Calculated properties

[HSE06 on r2SCAN+rVV10 geometries] polar orthorhombic (Pca21) ZrO2 with Zn on 3.12% of the cation sites and compensating vacancies on 1.56% of the O sites, (111) film at +2% biaxial strain, one quasi-random Zr31ZnO63 cell, lowest unconstrained path found for polarization reversal in 32 formula units: calculated VBM–CBM gap (at the transition state) = 5.43 eV
[HSE06 on r2SCAN+rVV10 geometries] ZrO2 (polar orthorhombic, No. 29) doped with Sc and V on 6.25% and 6.25% of the cation sites respectively, zero stress, one Zr28Sc2V2O64 SQS supercell, coherent switching, oxygen moving across the cation planes, Pbcm pathway: calculated VBM–CBM gap (at the transition state) = 3.28 eV
[DFT (LDA)] bilayer of GaSe-type Ga2SSe (Se-Ga-Ga-S from the bottom) on GaS in AbbA CbbC stacking, site order bottom to top, uppercase = anion, coherently strained layers (remark: not checked against measurements): calculated VBM–CBM gap = 1.79 eV
[DFT (LDA)] La-substituted Pbca HfO2 (antipolar orthorhombic), La/(all cations) = 6.25%, compensating O vacancy site fraction = 1.56%, polar-phase (001) in-plane lattice, ε∥ = -3%, this phase in its lowest-energy epitaxial orientation, single quasirandom Hf30La2O63 supercell (remark: not checked against measurements): calculated VBM–CBM gap (counting any defect levels) = 3.59 eV
[HSE06 on r2SCAN+rVV10 geometries] Ba-substituted Pbca Hf0.5Zr0.5O2 (antipolar orthorhombic), Ba/(all cations) = 6.25%, compensating O vacancy site fraction = 3.12%, polar-phase (001) in-plane lattice, ε∥ = -2%, this phase in its lowest-energy epitaxial orientation, single quasirandom Hf15Zr15Ba2O62 supercell (remark: not checked against measurements): calculated VBM–CBM gap (counting any defect levels) = 5.47 eV
[HSE06 on r2SCAN+rVV10 geometries] Sc-doped polar orthorhombic HfO2 (Pca2₁) with Sc on 6.25% of cation sites and charge-compensating vacancies on 1.56% of O sites, polar-phase (001) in-plane lattice, ε∥ = 0%, this phase in its lowest-energy epitaxial orientation, single quasirandom Hf30Sc2O63 supercell (remark: not checked against measurements): calculated VBM–CBM gap (counting any defect levels) = 5.06 eV
[DFT (LDA)] AlN, layered hexagonal, buckling suppressed by constraint, cation-site dopants Zn (8.33%) and Ge (8.33%), zero stress, one Al40Zn4Ge4N48 special quasirandom structure (SQS) (remark: the same calculation in HSE06 missed its lab check): calculated VBM–CBM gap (counting any defect levels) = 2.42 eV
[HSE06 on r2SCAN+rVV10 geometries] Mg-doped rock-salt CaO (2 Mg replacing Ca in 16 formula units), one quasi-random cell, stress-free, space group Fmmm (remark: not checked against measurements): calculated VBM–CBM gap = 5.50 eV
[HSE06 on r2SCAN+rVV10 geometries] wz-AlN with a cation-site Y concentration of 8.33%, (0001) film under +2% biaxial strain, one quasirandom Al44Y4N48 supercell, lowest of the unconstrained polarization-reversal paths found, 48 f.u. reversed: calculated VBM–CBM gap (at the transition state) = 4.46 eV
[DFT-HSE06] tetragonal P42/nmc HfO2 with Sc and W substituting 12.5% and 6.25% of the cations, respectively, zero stress, one Hf26Sc4W2O64 special quasirandom structure (SQS) (remark: not checked against measurements; the tetragonal cell is distorted, and is tetragonal only on average): calculated VBM–CBM gap (counting any defect levels) = 4.58 eV
[DFT (LDA)] Nd-doped polar orthorhombic HfO2 (Pca2₁) with Nd on 6.25% of cation sites and charge-compensating vacancies on 1.56% of O sites, polar-phase (111) in-plane lattice, ε∥ = +2%, this phase in its lowest-energy epitaxial orientation, single quasirandom Hf30Nd2O63 supercell (remark: not checked against measurements; 4f levels left out): calculated VBM–CBM gap (counting any defect levels) = 3.46 eV
[HSE06 on r2SCAN+rVV10 geometries] wz-ZnS with a cation-site Ca concentration of 16.7%, stress-free, single Zn40Ca8S48 special quasirandom structure, collective polarization reversal through the hexagonal-BN-like intermediate: calculated VBM–CBM gap (at the transition state) = 2.63 eV
[HSE06 on r2SCAN+rVV10 geometries] HfO2 (polar orthorhombic, No. 29) doped with Mg and Ta on 6.25% and 12.5% of the cation sites respectively, zero stress, one Hf26Ta4Mg2O64 special quasirandom structure (SQS) (remark: not checked against measurements): calculated VBM–CBM gap (counting any defect levels) = 5.03 eV
[DFT-HSE06] Hf0.75Zr0.25O2:Ti (Pca2₁, Ti on 6.25% of cation sites), zero stress, one Hf23Zr7Ti2O64 special quasirandom structure (SQS) (remark: not checked against measurements): calculated VBM–CBM gap (counting any defect levels) = 4.76 eV
[rev-vdW-DF2 with spin-orbit coupling] AbbA–CaaC–AccA–CaaC-stacked 4L GaSe, stacking order: bottom → top, anions: uppercase (remark: not checked against measurements): calculated VBM–CBM gap = 1.02 eV
[HSE06 on r2SCAN+rVV10 geometries] wz-AlN:In,Lu with 4.17% In and 4.17% Lu as percentages of all cation sites, fully relaxed, one Al44In2Lu2N48 SQS, lowest unconstrained polarization switching pathway found for 48 f.u.: calculated VBM–CBM gap (at the transition state) = 4.45 eV
[HSE06 on r2SCAN+rVV10 geometries] antipolar orthorhombic (Pbca) HfO2 with Ho on 12.5% of the cation sites and compensating vacancies on 3.12% of the O sites, stress-free, one quasi-random Hf28Ho4O62 cell (remark: not checked against measurements; 4f levels left out): calculated VBM–CBM gap (counting any defect levels) = 5.45 eV
[rev-vdW-DF2 with spin-orbit coupling] vdW bilayer of In2S3 with α-In2Se3-type layers stacked AbBcA BaCcB and their four-coordinate sides pointing away from each other, biaxial strain ε = -2%, site order: bottom to top, uppercase = anion (remark: not checked against measurements; a layer's own planes slip at some shifts, so it may keep its form only by symmetry): calculated VBM–CBM gap = 0.99 eV
[HSE06 on r2SCAN+rVV10 geometries] polar orthorhombic (Pca21) Hf0.5Zr0.5O2 with Be on 3.12% of the cation sites and compensating vacancies on 1.56% of the O sites, (001) film at +2% biaxial strain, one quasi-random Zr16Hf15BeO63 cell, uniform polarization reversal with the polar and spacer layers swapping roles: calculated VBM–CBM gap (at the transition state) = 5.42 eV
[HSE06 on r2SCAN+rVV10 geometries] vertically stacked bilayer of PtSSe over PtSe2 (PtSSe ordered S-Pt-Se from below) in AbC BcA stacking, site order bottom to top, uppercase = anion, coherently strained layers (remark: not checked against measurements): calculated VBM–CBM gap = 1.33 eV
[HSE06 on r2SCAN+rVV10 geometries] rock salt Al0.75Sc0.25N with Ca on 8.33% of the cation sites and Hf on 8.33% of the cation sites, stress-free, one quasi-random Al28Sc12Hf4Ca4N48 cell (remark: this method missed its lab check): calculated VBM–CBM gap (counting any defect levels) = 1.78 eV
[DFT (LDA)] La/Na-substituted BaTiO3 in the perovskite structure (1 Ba-site La and 1 Ba-site Na per 8 f.u.), most stable of the configurations tested, unstressed, monoclinic Cm (remark: not checked against measurements): calculated VBM–CBM gap = 2.04 eV
[HSE06 on r2SCAN+rVV10 geometries] GaN, layered hexagonal, buckling suppressed by constraint, cation-site dopants Mg (8.33%) and Ti (8.33%), on a wurtzite-phase (0001) template at -2% epitaxial strain, single quasirandom Ga40Mg4Ti4N48 supercell (remark: this method missed its lab check): calculated VBM–CBM gap (counting any defect levels) = 3.18 eV
[HSE06 on r2SCAN+rVV10 geometries] Y-doped polar orthorhombic Hf0.5Zr0.5O2 (Pca2₁) with Y on 12.5% of cation sites and charge-compensating vacancies on 3.12% of O sites, Hf14Zr14Y4O62 SQS (one configuration), (111) film strained biaxially by +2%, collective polarization reversal, anions crossing the cation planes, Pbcm-mediated (remark: the polar phase is strongly distorted): calculated VBM–CBM gap (at the transition state) = 4.80 eV